According to harmonic transition-state theory on rev-vdW-DF2, the reaction Al(iPr-amd)(C2H5)2* → Al(C2H5)2* + iPr-amd* on Al-terminated θ-CuAl2(001) (iPr-amd: N,N'-diisopropylacetamidinate) (remark: this method missed its lab check on barriers; the saddle has no imaginary mode on a rigid slab; DFT didn't follow the whole path) has a log10 of the forward rate constant in s⁻¹ (200 °C) of 4.3, a log10 of the forward rate constant in s⁻¹ (300 °C) of 5.7, a log10 of the forward rate constant in s⁻¹ (400 °C) of 6.6, a log10 of the backward rate constant in s⁻¹ (300 °C, per site at unit coverages) of 1.1 and a log10 of the reaction probability per collision from the gas (300 °C) of -8.0.